Task: estimate the DFT-PBEsol result for Rh (space group Fm-3m, #225) (remark: not checked against measurements).
Answer: Rh Frenkel pair formation energy (defects far apart) 8.63 eV